DFT-r2SCAN gives a (010) slab of Al5Co6Ge (No. 65) (thickness t = 6.0 Å) a theoretical bandgap of 0.00 eV.

OFR2 gives CrRu5Si4 (P4/mmm) (remark: not the ground state) a net spin moment of 0.24 Bohr magnetons per atom.